Q: What does CCSD(T)//ωB97X-D3(BJ) give for gas-phase CF$_{3}$⁺ formation via e⁻ + TeH(CF$_{3}$) → TeH + CF$_{3}$⁺ + 2e⁻ (remark: not checked against measurements)?
A: The thermochemical reaction threshold ΔE(0 K) is 11.18 eV.

Q: What does scalar-relativistic r2SCAN give for a neutral O atom interacting with a neutral I atom in vacuum (most stable electronic state found)?
A: The HOMO energy at 0.5 Å is -3.51 eV, the HOMO energy at 0.6 Å is -3.18 eV, the HOMO energy at 0.7 Å is -2.87 eV, the HOMO energy at 0.8 Å is -4.51 eV, the HOMO energy at 0.9 Å is -4.79 eV and the HOMO energy at 1 Å is -4.50 eV.

Q: What does scalar-relativistic MP2 give for a neutral V atom interacting with a neutral Pd atom in vacuum (lowest state found, impact parameter b = 0, vs. E$_{cm}$) (remark: not checked against measurements; far from CCSD(T), as second order isn't enough)?
A: The distance of closest approach r$_{0}$ at E = 3 eV is 1.572 Å and the distance of closest approach r$_{0}$ at E = 10 eV is 1.428 Å.

Task: estimate the DD-r2SCAN result for the $\mathrm{Vac_{O}}$-$\mathrm{C_{O}}$ associate in monoclinic ZrO$_{2}$ (most stable geometry for each charge state) (remark: not checked against measurements).
Answer: relaxation volume for q = -2, E$_{F}$ at the VBM 8.9 Å^3, relaxation volume ΔV$_{rel}$ of the -2 charge state, Fermi energy at the conduction band edge 8.3 Å^3, sensitivity of the defect formation energy to biaxial tensile strain in the (001) plane, charge state -2, electron chemical potential at the VBM -145 meV/% and first derivative of the defect formation energy with respect to tensile strain, [100] uniaxial stress, q = -2, Fermi level pinned at the top of the valence band -144 meV/%

Q: What does ωB97M-V/C-PCM//B3LYP-D4 with no outer waters give for the aqueous equilibrium [WO3(OH)]⁻ + C2H5NO2 ⇌ [WO2(C2H4NO2)(OH)2]⁻ (ligand, in any protonation state: glycinate) (remark: not checked against measurements, and ωB97M-V/SMD's mean absolute error on binding constants is 8.1 log units)?
A: The log_10 K (25 °C) is 8.2.

Task: estimate the transition-state theory on RPBE//r2SCAN+rVV10 result for the reaction PH3(g) + H* → PH2* + H2(g) (exchange with a surface group; the two bonds swap partners) at a surface Si atom on Si$_{0.75}$Ge$_{0.25}$(001)-2×1 with H surface coverage, in-plane lattice constant fixed to that of Si (ε = −1.0%) (2.36 nm² simulation cell) (remark: not checked against measurements; one random arrangement of the alloy).
Answer: log10 of the number of barrier crossings per second per free site from the gas at 1 Torr, 400 °C -14.1, log10 of the number of barrier crossings per second per free site from the gas at 1 Torr, 600 °C -10.1, log10 of the number of barrier crossings per second per free site from the gas at 1 Torr, 800 °C -7.6 and log10 of the number of barrier crossings per second per free site from the gas at 1 Torr, 1000 °C -5.8

Task: estimate the rev-vdW-DF2 result for the band of the C-C stretch of CH3 bonded to C (mixed with the rock of CH3 bonded to C; 2 modes per cell) at the reacting site after the step O-H* + Mo(NtBu)2(NMe2)2 → O-Mo(NtBu)2(NMe2)* + HNMe2 on α-cristobalite SiO$_{2}$(101) slab bearing 4.9 single silanols (≡Si-OH) per square nanometer of surface (slab model with a cell area of 1.6 nm²) (remark: such values missed their lab check in r2SCAN+rVV10; the product may have lower forms).
Answer: harmonic freq. (intensity-weighted avg.) 791 1/cm

Q: What does r2SCAN+rVV10 give for Ge-substituted Pbca Hf$_{0.5}$Zr$_{0.5}$O$_{2}$ (antipolar orthorhombic), Ge/(all cations) = 6.25% (ε$_{xx}$ = ε$_{yy}$ = 0% referred to the polar phase's (111) plane, this phase's own lowest-energy orientation, one SQS realization, Hf$_{15}$Zr$_{15}$Ge$_{2}$O$_{64}$) (remark: not checked against measurements)?
A: The energy referenced to the polar Pca21 film is 13.4 meV per formula unit.

Q: What does RPBE ΔSCF on r2SCAN+rVV10 geometries give for a C atom (bonded to 2 C and N) of intact adsorbed aniline on bare C54-TiSi2(001) (coverage 0.64 per nm²) (remark: not checked against measurements; the thin slab distorts; the surface is metastable, as it has a lower form; a bond of the surface opens)?
A: The core-level C 1s binding-energy shift (relative to C bonded to N and 2 C in gaseous aniline, after adding the adsorbate-free surface's work function) is -1.68 eV.

Task: estimate the r2SCAN on HSE06 geometries result for the point defect $\mathrm{Mn_{Zn}}$ in wurtzite ZnO in P6$_{3}$mc (charge +2, spin 3/2, about Cs symmetry, nucleus: Zn with 4 O at 1.93 to 2.04 Å, 3.33 Å from the atom with the most spin, mean of 2 alike) (remark: the isotropic part lacks core polarization).
Answer: isotropic hyperfine coupling constant of ⁶⁷Zn 3.19 MHz and ⁶⁷Zn dipolar hyperfine coupling T (A∥ = a$_{iso}$ + 2T) 0.39 MHz

Q: What does LAK on r2SCAN geometries give for an O atom (bonded to 3 Ga; 3.19 Å from the defect) at an O vacancy (charge 0; the missing O was bonded to 2 In and 1 Zn; nearest metals Zn at 1.7 Å, In at 1.8 Å, In at 2.2 Å, Zn at 2.7 Å and Zn at 3.1 Å) in InGaZnO$_{4}$ in the amorphous phase (remark: such values missed their lab check; a learned potential made the glass)?
A: The NQCC C_Q for ¹⁷O is 3.61 MHz.

Q: What does r2SCAN+rVV10 give for the reaction Mo(CO)6 → Mo(CO)5* + CO at a full inhibitor layer of butyltrihydroxysilane (bound by Si(nBu)(OH)3 + OH* → SiC4H11O3* + H2O; 3.6 per nm²), less one molecule per cell, on amorphous Al2O3 with 7.2 OH per nm² (1.11 nm² cell) (remark: not checked against measurements; one patch of a glass that a learned potential made; the slab has a lower form)?
A: The apparent activation energy relative to the separated reactants is 1.70 eV, the E$_{a}$ from the adsorbed state is 2.42 eV, the energy of the adsorbed products relative to the separated reactants is 1.65 eV and the ΔE$_{r}$ for non-interacting reactants going to non-interacting products is 1.07 eV.

Task: estimate the RPBE result for Zr$_{3}$Al in Pm$\bar{3}$m (remark: not checked against measurements).
Answer: resistivity–mean free path product, constant-λ approximation 14.9 ×10⁻¹⁶ Ω m²

Q: What does r2SCAN+rVV10 give for a free-standing (201) film of 5 cation layers cut from antipolar orthorhombic (Pbca) HfO2 (indexed on a 10.0 × 5.2 × 5.0 Å cell, bare) (remark: not checked against measurements; it may have no barrier to the lower form; only metastable)?
A: The cation layer 1–2 spacing (numbering from the higher-E$_{vac}$ side) is 1.366 Å, the cation layer 2–3 spacing (numbering from the higher-E$_{vac}$ side) is 2.013 Å, the cation layer 3–4 spacing (numbering from the higher-E$_{vac}$ side) is 1.726 Å and the cation layer 4–5 spacing (numbering from the higher-E$_{vac}$ side) is 1.677 Å.

Task: estimate the transition-state theory on r2SCAN+rVV10 result for the reaction Ru(tmm)(CO)3 → Ru(tmm)(CO)2* + CO* (Ru(tmm)(CO)3 = tricarbonyl(trimethylenemethane)ruthenium) at a full inhibitor layer of butanethiol (bound by BuSH → C4H9S* + ½ H2; 5.7 per nm²) on bare (0001) face of ruthenium (10 Pa gas pressure, 1.57 nm² cell) (remark: not checked against measurements; from a constrained structure, not a true saddle; the inhibitors move aside, over an unknown barrier; the top may be a constrained point on the way into the layer; with estimated vibrations).
Answer: E$_{a}$(from adsorbed state, 250 °C) in the Arrhenius rate law 4.13 eV, lg(A/s⁻¹) for the forward reaction of the adsorbed reactant, T = 250 °C 12.5, decadic logarithm of the rate coefficient in s⁻¹ for reaction out of the adsorbed state at 250 °C -27.3 and base-10 logarithm of the reactive sticking coefficient, 250 °C -42.1

Q: What does ωB97M-V without VV10//ωB97X-D3(BJ) give for gaseous Ni(OH) (name: hydroxonickel) (remark: not checked against measurements)?
A: The orientationally averaged static electronic polarizability is 5.68 Å^3.

Task: estimate the ωB97M-V//ωB97X-D3(BJ) result for gaseous RuMeF3⁻ (quartet, anion of: trifluoro(methyl)ruthenium).
Answer: doublet–quartet electronic energy gap (E$_{D}$ − E$_{Q}$) 0.45 eV

Q: What does DFT (r2SCAN) give for a Zn atom (bonded to 4 O at 1.98 to 2.08 Å) in non-crystalline In–Ga–Zn oxide with [In]:[Ga]:[Zn] = 1:1:4 (pristine, quenched model 1) (remark: such values missed their lab check; a learned potential made the glass)?
A: The ⁶⁷Zn NQCC (C_Q) is 36.1 MHz and the quadrupolar asymmetry is 0.15.

Q: What does DFT (r2SCAN) give for interstitial O in amorphous In-Ga oxide (In:Ga = 1:1) (at a site where it rests at charge 0 as a peroxide ion, with O bonded to In at 2.19 Å, In at 2.24 Å, Ga at 2.33 Å, and O bonded to Ga at 1.87 Å, In at 2.36 Å, Fermi level at the conduction band minimum, against ½O2) (remark: a learned potential made the glass; not checked against measurements, and a related check on crystals missed; one site in one model)?
A: The formation energy of the defect in the 0 charge state is 0.99 eV and the formation energy of the defect in the -2 charge state is -0.31 eV.

Q: What does r2SCAN+rVV10 give for one CO molecule in amorphous SiBCN with 8% H (modelled as Si28B24N54C8H10) (at one cell's bottleneck, in a ring of 3 Si, 4 B, 1 C and 6 N atoms, centred 1.56 Å from the nearest atom of the undisturbed glass, closest contact O to H 1.86 Å, at the transition state) (remark: the glass is a bond-switching model; for the intact gas, which may also react with the glass)?
A: The total Bader charge of the molecule is -0.10 e, the molecular bond length is 1.143 Å, the largest atomic displacement u$_{max}$ (glass atoms only) is 0.59 Å and the host strain energy is 0.55 eV.

Q: What does rev-vdW-DF2 on r2SCAN+rVV10 geometries give for lone Ta atom on a substrate-free pristine 1H-MoS$_{2}$ single layer (remark: not checked against measurements; a trap on the path costs more to leave)?
A: The trans-sheet penetration energy barrier measured from the as-landed position is 1.87 eV.

Q: What does ωB97X-D3(BJ) give for gaseous PdF3⁺ (singlet, cation of: palladium trifluoride) (remark: a ground state's spin is unsure)?
A: The distance between the central Pd atom and a coordinating F atom is 1.784 Å and the F-Pd-F bond angle is 102 deg.

Task: estimate the RPBE//PBE0-D3(BJ) result for the gas-phase reaction AlH2(iPr-amd) → AlH2(CH3) + CH3CH(CH3)NC(CH3)NCHCH3 (iPr-amd: N,N'-diisopropylacetamidinate) (remark: the same calculation in ωB97M-V missed its lab check on main-group barriers; a bond opens before this saddle, over an unknown barrier).
Answer: ΔH‡(298 K), single step 207.2 kJ/mol

Q: What does optB88-vdW//r2SCAN+rVV10 give for the reaction MoOCl4 → MoOCl3* + Cl* on Cu$_{2}$O(100) with 5.6 bridging OH/nm² (model of native copper oxide) (1.43 nm² periodic slab model) (remark: r2SCAN+rVV10 missed its lab check on barriers; a spin crossing wasn't calculated; an electron probably moves on adsorption)?
A: The E$_{a}$ from the adsorbed state is 0.57 eV.

Q: What does PBEsol ΔSCF on r2SCAN geometries give for the point defect $\mathrm{Sn_{Si}}$ in sinoite (Si$_{2}$N$_{2}$O) (charge 0, atom: N with 2 Si at 1.70 Å and 1 Sn at 1.97 Å, 2.0 Å from the defect) (remark: such values missed their lab check)?
A: The ΔE$_{B}$(N 1s) relative to the perfect crystal is -0.21 eV.

Q: What does ωB97X-D3(BJ) give for gaseous InH2(NH3)⁺ (singlet, cation of: amminedihydridoindium)?
A: The zero-point energy is 1.395 eV, the lowest normal-mode frequency (harmonic) is 31 1/cm and the maximum harmonic vibrational wavenumber is 3572 1/cm.

Q: What does DFT (r2SCAN) give for substitutional N at the O site in a-InGaZnO with In:Ga:Zn = 2:1:2 (E$_{F}$ = E$_{CBM}$, chemical potentials from ½N$_{2}$ and ½O$_{2}$, O site with bonds of 1.94 Å to Ga, 1.98 and 1.99 Å to Zn and 2.22 Å to In before substitution) (remark: a learned potential made the glass; not checked against measurements, and a related check on crystals missed; one site in one model; includes a lasting rearrangement of the glass)?
A: The formation energy of the defect in the +1 charge state is 5.24 eV.

Task: estimate the RPBE//rev-vdW-DF2 result for hydrogen loss from adsorbed SiHCl (SiHCl* → SiCl* + H*) on the Mo/Si-terminated (110) slab of tetragonal MoSi$_{2}$ (remark: the path may rise further; the barrier may be far too high, as the path may not begin at the reactant's lowest pose; only an estimate, as no saddle converged).
Answer: forward barrier E$_{a}$,fwd, referenced to the adsorbed reactant 0.52 eV

Task: estimate the HSE06-D3(BJ)//r2SCAN+rVV10 with a ωB97M-V cluster correction result for the reaction SiCl4(g) → SiCl3* + Cl* (dissociative adsorption) at the two atoms of the upper terrace's last dimer (bare Si and bare Si) on 2×1-reconstructed Si(001) with rebonded SB steps, otherwise H-terminated (4.73 nm² simulation cell) (remark: r2SCAN+rVV10 missed its lab check on barriers; a barrierless path may exist).
Answer: activation barrier from the adsorbed state 0.53 eV, TS energy vs. separated reactants 0.01 eV, ΔE‡_rev 2.65 eV and energetic span of the reaction path (largest rise from any state to a later one) 0.53 eV

Q: What does ωB97M-V/C-PCM//B3LYP-D4 give for the aqueous cleavage of the Si-H bond of Si(SiH3)(SnH3)(OH)-H (a cluster model of SiGeSn) by OH⁻ (3 further explicit waters, etchant at 1 mol/L, associative path) (remark: this method missed its lab check)?
A: The ΔG‡ at 25 °C (maximum rise in G from the reactants or any prior minimum) is 46.4 kJ/mol and the log10 of the Eyring rate constant per bond (s⁻¹) at 25 °C and 1 M etchant is 4.7.

Q: What does r2SCAN + T-matrix and Boltzmann transport give for the point defect $\mathrm{I_{C}}$ in diamond (C) (+1 charge state, 1 × 10²⁰ defects per cm³, at 300 K within the relaxation time approximation, excluding scattering by free carriers) (remark: this method missed its lab check on dopants that give free carriers)?
A: The frequency up to which the spectral thermal conductivity integrates to 50% of κ$_{lat}$ is 11 THz and the phonon mean free path at 50% cumulative thermal conductivity is 100 nm.

Q: What does ωB97X-D3(BJ) give for gaseous CuCl(C2H4)⁺ (doublet, cation of: chloro(ethylene)copper)?
A: The r(Cu-Cl) is 2.069 Å, the distance between the central Cu atom and a coordinating C atom is 2.184 Å and the C2H4-Cu-Cl angle is 167 degrees.